First-principles data

[GGA-PBE] ReSTe [I-4m2], neutral point defect Re_{i}, 24-atom cell, chemical potentials of the pure elements (remark: doubtful: it includes the strain energy of another functional's geometry): ΔE_f = 4.84 eV
[SevenNet-0 (machine-learned potential)] Ru2PAs [Pmn21]: mean atomic volume = 14.6 Å³/atom